## Li5NbO5(010) surface in C2/m
DFT (r2SCAN) results
surface energy: 0.6 J/m²

## La3Ga3Al2O12(110) surface in Ia-3d
DFT (r2SCAN) results
surface energy: 1.2 J/m²

## TiOSe(110) surface in I4/m
r²SCAN+rVV10 results
surface energy: 0.4 J/m²

## MgAlIrS4(121) surface in Imma
DFT (r2SCAN) results
surface energy: 1.0 J/m²

## GaAl3Sb4 in P-43m, (310) surface
r²SCAN+rVV10 results
surface energy: 0.8 J/m²

## Li3NiIr5Zn in Cm, (001) surface, no spin
DFT (PBEsol) results
surface energy: 1.8 J/m²

## VO(100) surface in Pmmn
r²SCAN+U results
surface energy: 2.0 J/m²

## BiGeSe3(0001) surface in R-3
r²SCAN+rVV10 results
surface energy: 0.1 J/m²

## NbSiO4 in I41/amd, (110) surface
DFT (r2SCAN) results
surface energy: 1.1 J/m²

## V2CrFe(111) surface in Fm-3m, no spin
DFT (PBEsol) results
surface energy: 3.7 J/m²

## Ag3Au2Sb(11-20) surface in P-62m
r²SCAN+rVV10 results
surface energy: 0.9 J/m²

## Ga4SiAs4(10-10) surface in P31m
DFT (r2SCAN) results
surface energy: 0.7 J/m²

## Ge3SiO8 in P-421m, (110) surface
DFT (r2SCAN) results
surface energy: 1.2 J/m²

## Sc2PdB3C3Bi(10-12) surface in P3
DFT (r2SCAN) results
surface energy: 1.4 J/m²

## CaNb2O6(01-11) surface in P-3
DFT (r2SCAN) results
surface energy: 0.7 J/m²

## TaCuSi(110) surface in I4/mmm
DFT (r2SCAN) results
surface energy: 1.9 J/m²